{"formula": "the reaction BH3* → BH2* + H* on Mo(110) precovered with 1.7 (CH3)3CN per nm²", "case": "1.75 nm² cell", "xc": "RPBE//rev-vdW-DF2", "remark": "any barrier to entering the layer is left out", "transition-state energy relative to the gas-phase reactant [eV]": -2.13}
{"formula": "the reaction RuO2* → RuO* + O* on Ru(0001) precovered with 5.9 I per nm²", "case": "1.02 nm² cell", "xc": "r²SCAN+rVV10//rev-vdW-DF2", "remark": "the same calculation in rev-vdW-DF2 missed its lab check on clean surfaces' barriers; the barrier may be too high, as the path starts above the reactants' lowest state; any barrier to entering the layer is left out", "transition-state energy relative to the gas-phase reactant [eV]": -4.09}
{"formula": "surface reaction HCOOH_ads → HCOO_ads + H_ads on Rh(111) with 4.0 × 10¹⁴ cm⁻² of preadsorbed C", "case": "in-plane cell area 1.01 nm²", "xc": "optB88-vdW//rev-vdW-DF2", "remark": "the same calculation in rev-vdW-DF2 missed its lab check on clean surfaces' barriers; any barrier to entering the layer is left out", "transition-state energy relative to the gas-phase reactant [eV]": -0.16}